[r2SCAN+U] VOBrF (#99): maximum altermagnetic spin splitting = 0.05 eV, mean altermagnetic band splitting = 0.008 eV, stabilization energy of the best altermagnetic state over the best non-altermagnetic state = 4.7 meV per magnetic atom
[r2SCAN+U] lithium chromium chloride (Li2CrCl4) (#74): maximum altermagnetic spin splitting = 0.04 eV, mean altermagnetic band splitting = 0.010 eV, stabilization energy of the best altermagnetic state over the best non-altermagnetic state = 0.6 meV per magnetic atom
[r2SCAN meta-GGA] RbMn2As2H (#107): maximum altermagnetic spin splitting = 0.84 eV, mean altermagnetic band splitting = 0.278 eV, stabilization energy of the best altermagnetic state over the best non-altermagnetic state = 16.6 meV per magnetic atom
[r2SCAN+rVV10] vanadium technetium iodide (VTcI6) (#84): maximum altermagnetic spin splitting = 0.42 eV, mean altermagnetic band splitting = 0.135 eV, stabilization energy of the best altermagnetic state over the best non-altermagnetic state = 1.3 meV per magnetic atom
[r2SCAN+U] chromium osmium oxide (CrOsO4) (#30): maximum altermagnetic spin splitting = 0.33 eV, mean altermagnetic band splitting = 0.040 eV, stabilization energy of the best altermagnetic state over the best non-altermagnetic state = 15.8 meV per magnetic atom
[r2SCAN+U+rVV10] thallium iron bromide (TlFeBr3) (#62): maximum altermagnetic spin splitting = 0.09 eV, mean altermagnetic band splitting = 0.006 eV, stabilization energy of the best altermagnetic state over the best non-altermagnetic state = 0.2 meV per magnetic atom
[r2SCAN+U] CoFeVO5 (C2/c): maximum altermagnetic spin splitting = 0.37 eV, mean altermagnetic band splitting = 0.092 eV
[r2SCAN meta-GGA] manganese cobalt hydride (Mn2CoH7) (#44): maximum altermagnetic spin splitting = 0.58 eV, mean altermagnetic band splitting = 0.126 eV, stabilization energy of the best altermagnetic state over the best non-altermagnetic state = 0.3 meV per magnetic atom